1. tetragonal Sc₂GaAl₂ in P4/mbm: DFT (r2SCAN) Sc 3d projected DOS at the Fermi level (states/eV per Sc atom) 0.71, Ga 4s projected DOS at the Fermi level (states/eV per Ga atom) 0.065, Ga 4p projected DOS at the Fermi level (states/eV per Ga atom) 0.17, Al 3p projected DOS at the Fermi level (states/eV per Al atom) 0.27